Computed values

## Cs2CaScI6 in P63/mmc
r2SCAN+rVV10 results
remark: the crystal is unstable
iodine loss energy referenced to the elemental solid: 1.87 eV per I atom

## I6In2Zr in I4/m, no. 87
optB86b-vdW results
remark: the crystal is unstable
iodine loss energy referenced to the elemental solid: 0.71 eV per I atom

## Br3I3Zr2 in P-62m, no. 189
r2SCAN+D4 results
remark: the crystal is unstable
iodine loss energy referenced to the elemental solid: 0.98 eV per I atom

## I5InSn2 in I4/mcm, no. 140
r2SCAN+rVV10 results
iodine loss energy referenced to the elemental solid: 0.76 eV per I atom
weight loss as iodine in the first decomposition step: 51.4 %

## NbSeI3 in C2/c
r2SCAN+D4 results
iodine loss energy referenced to the elemental solid: 0.16 eV per I atom